Simulation summary

When chalcopyrite AgAlS2 (I-42d) (+2.4% biaxial strain in the (001) plane) is calculated with PBEsol, the min. optical phonon freq. at Γ (imag. as negative) is 34.21 cm^-1, the orientation-averaged phonon thermal conductivity at 300 K is 1.065 W/(m·K), the lattice thermal conductivity perpendicular to the c axis at 300 K is 1.128 W/(m·K), the c-axis phonon thermal conductivity κph at T = 300 K is 0.939 W/(m·K) and the average lattice thermal conductivity of the isotopically pure crystal at 300 K is 1.068 W/(m·K).
We ran PBEsol on PtGe2 (Pnnm) (+2% biaxial strain in the (001) plane) and found that its min. optical phonon freq. at Γ (imag. as negative) is 73.53 cm^-1.